formula  space group  method  vacuum work function [eV]
monoclinic Nb5In(010)  C2/m  r²SCAN  4.3
triclinic AgV2O6(01-1)  P-1  r²SCAN  7.5